First-principles data

With r²SCAN, we obtain for the Mg–6H-SiC(0001) interface a specific interfacial energy of 1.11 J/m².
With r²SCAN+rVV10, we obtain for a film of La(0001) [P6_3/mmc] on Ca3SiO(110) [Pnma] (remark: this method failed a lab check: work of separation) a work of interfacial separation of 1.25 J/m².
Calculations on a Na2S5(011) [Pnma]/YAlO3(100) [Pnma] heterostructure with r²SCAN+rVV10 with HSE06 band edges yield a VBM of Na2S5 relative to YAlO3 of 1.71 eV and a CBM of Na2S5 relative to YAlO3 of -2.86 eV.
With r²SCAN, we obtain for the Ti3Ir/a-HfO2 interface (remark: a learned potential made the glass; this method failed a lab check: effective work function on HfO₂) a gate electrode EWF of 3.544 eV.